First-principles data

r2SCAN+rVV10 predicts that a surface Mo atom (bonded to 10 Mo, and to Cl of the adsorbate; level with the adsorbate-free surface's top heavy atom; one of 4 alike) beside reacted AlMeCl2 (split into CH3Al (on Mo) and 2 × Cl (on Mo)) on bare Mo(110) slab (surface concentration Γ = 0.89 nm⁻²) (remark: other products may be lower) has a shortest bond length Mo-Mo of 2.61 Å, a longest bond length Mo-Mo of 3.16 Å and a bond length Mo-Cl (to the adsorbate) of 2.54 Å.